First-principles data

rev-vdW-DF2 run on the reaction Al(CH3)Br2* → Al(CH3)Br* + Br* on Mo(321) (remark: this method missed its lab check; no saddle, as the path falls straight to the products; a reactant or product has no intact minimum; further bonds break past the saddle) finished: apparent activation energy along the proposed path, relative to the reactant in the gas phase = -3.30 eV